DFT results

## trigonal In3AgNi(11-20) surface (P3m1, #156), thickness t = 7.0 Å
GGA-PBE results
electron work function: 4.17 eV

## AgCuNiSn (F-43m), (110) surface, 8.7 Å film
GGA-PBE results
electron work function: 4.39 eV

## orthorhombic Ag2Sr(110) surface (Imma, #74), thickness t = 6.2 Å
GGA-PBE results
electron work function: 3.26 eV

## hexagonal CoMnGe(11-20) surface (P6_3/mmc, #194), thickness t = 8.2 Å
optB86b-vdW results
electron work function: 4.82 eV

## L10 PtCo(110) surface (P4/mmm, #123), thickness t = 9.4 Å
GGA-PBE results
electron work function: 5.08 eV

## hexagonal Al6NiRu(11-20) surface (P-6m2, #187), thickness t = 10.4 Å
r²SCAN results
electron work function: 4.58 eV

## trigonal CoMnS2(10-10) surface (P-3m1, #164), thickness t = 8.5 Å
GGA-PBE results
electron work function: 4.89 eV

## monoclinic NiFeB2(010) surface (P2_1/m, #11), thickness t = 4.5 Å
GGA-PBE results
remark: doubtful
electron work function: 5.25 eV

## orthorhombic Mo2W3(010) surface (Fmmm, #69), thickness t = 9.0 Å
GGA-PBEsol results
electron work function: 4.58 eV

## orthorhombic W2TiZrN2(010) surface (Amm2, #38), thickness t = 10.6 Å
r²SCAN results
remark: doubtful: the cells may differ in a second way, such as a distortion that only some of them made, so their differences needn't come from the stated change
electron work function: 4.28 eV

## L12 Pt3Pd(111) surface, thickness t = 11.4 Å
LDA results
electron work function: 5.91 eV

## ε-FeSi (P213), (001) surface, 8.9 Å film
GGA-PBEsol results
remark: doubtful
electron work function: 4.64 eV

## monoclinic MoP2(100) surface (C2/m, #12), thickness t = 7.4 Å
LDA results
electron work function: 4.90 eV

## TiSe, (001) film, about 9 Å thick, with B for the outermost Se
GGA-PBE results
electron work function: 4.22 eV

## B20 CoSi(001) surface (P2_13, #198), thickness t = 13.2 Å
SCAN results
electron work function: 4.61 eV
lab value: CoSi (P213): work function 4.87 eV (polycrystal)

## orthorhombic NiPtSi2(010) surface (Pmc2_1, #26), thickness t = 11.7 Å
GGA-PBEsol results
electron work function: 4.60 eV

## monoclinic MoP4(001) surface (C2/c, #15), thickness t = 10.8 Å
GGA-PBEsol results
electron work function: 4.90 eV

## trigonal WTaN2(11-20) surface (P3m1, #156), thickness t = 9.1 Å
GGA-PBEsol results
electron work function: 4.25 eV

## monoclinic IrRu2(001) surface (C2/m, #12), thickness t = 12.5 Å
vdW-DF-cx results
electron work function: 4.97 eV

## monoclinic NbTaPdS6 (Cm, #8), 2D form, 2 layers thick
rev-vdW-DF2 results
electron work function: 5.71 eV

## tetragonal ZrFe2Si2(100) surface (I4/mmm, #139), thickness t = 3.8 Å
LDA results
remark: doubtful
electron work function: 4.81 eV

## orthorhombic Pt2Nb(010) surface (Immm, #71), thickness t = 9.9 Å
LDA results
electron work function: 5.02 eV

## rhombohedral LiGeSi(11-20) surface (R3m, #160), thickness t = 11.6 Å
PBEsol+D3(BJ)+SOC results
electron work function: 4.27 eV

## monoclinic AgAuNi2(010) surface (C2/m, #12), thickness t = 5.5 Å
LDA results
electron work function: 4.70 eV